First-principles data

cubic PdHf₂ in Fd3̄m, r²SCAN geometry; r2SCAN with spin–orbit coupling (remark: it has a gap, or nearly one, in some functional, so may be no metal); mean Fermi velocity vF 1.53 ×10⁵ m/s